First-principles data

| formula | method | remark | result | measured |
|---|---|---|---|---|
| fluorite-type stannic oxide | PBEsol | without LO-TO splitting | top zone-centre optical mode 522 1/cm | SnO2 (rutile, P42/mnm): highest zone-centre phonon 782 cm⁻¹ (single crystal, B2g) |
| 2H-copper gallium oxide | PBEsol | - | frequency of the lowest Γ-point optical mode (negative values denote imaginary frequencies) 47.61 1/cm | - |